Ge2Cu3ZnO6 [P4mm, No. 99] was studied in rev-vdW-DF2, where its mean density of states in a window of roughly ±0.4 eV centred on E_F equals 0.347 states/eV per atom and its spin polarization near E_F equals -3.69 %.

Within GGA-PBEsol, Pt3MnLa2As4 [P-4m2, No. 115] (spins alternating (110) planes) is found to have a cell volume per atom of 19.1 Å³ per atom.